[r2SCAN+U] NaCoF3 (#161): net magnetic moment μ = 0.0 Bohr magnetons per atom
[DFT (r2SCAN)] CuTiS2 (#156): net magnetic moment μ = 0.2 Bohr magnetons per atom
[DFT (r2SCAN)] LiMoN2 (#160): net magnetic moment μ = 0.1 Bohr magnetons per atom
[r2SCAN+U] CsFeF3 (#140): net magnetic moment μ = 0.0 Bohr magnetons per atom; vs experiment: CsFeF3 (6H, P63/mmc): saturation moment per atom = 0.262 μB